DFT results

crystal & space group & method & remark & result \\
\hline
CsMg$_3$CdBi$_3$ & Pmm2, no. 25 & EV93 & doubtful & relative permittivity ε$_r$ (electronic contribution, averaged over directions) 12.10; long-wavelength index of refraction (isotropic average) 3.478 \\
Au2SiSe3 & Cc & AK13 & - & relative permittivity ε$_r$ (electronic contribution, averaged over directions) 9.189; long-wavelength index of refraction (isotropic average) 3.031 \\
InAl$_4$P$_4$N & Imm2, no. 44 & DFT (PBEsol) & doubtful & relative permittivity ε$_r$ (electronic contribution, averaged over directions) 8.909; long-wavelength index of refraction (isotropic average) 2.985 \\
titanium orthosilicate (TiSiO$_4$) & Pmmm, no. 47 & DFT (PBEsol) & doubtful & relative permittivity ε$_r$ (electronic contribution, averaged over directions) 5.810; long-wavelength index of refraction (isotropic average) 2.410 \\
Li$_2$Lu$_2$Pd$_2$SnSi & R3m, no. 160 & DFT (PBEsol) & doubtful & relative permittivity ε$_r$ (electronic contribution, averaged over directions) 20.82; long-wavelength index of refraction (isotropic average) 4.563 \\
MgCd$_4$Se$_5$ & I$\bar{4}$, no. 82 & DFT (PBEsol) & doubtful & relative permittivity ε$_r$ (electronic contribution, averaged over directions) 7.069; long-wavelength index of refraction (isotropic average) 2.659 \\
AsGaCl$_6$ & R$\bar{3}$, no. 148 & DFT (PBEsol) & - & relative permittivity ε$_r$ (electronic contribution, averaged over directions) 5.654; long-wavelength index of refraction (isotropic average) 2.378; optical birefringence (extraordinary minus ordinary) 0.101 \\
Ga$_4$P$_3$As & R3m, no. 160 & r²SCAN+D3(BJ) & - & relative permittivity ε$_r$ (electronic contribution, averaged over directions) 9.802; long-wavelength index of refraction (isotropic average) 3.131 \\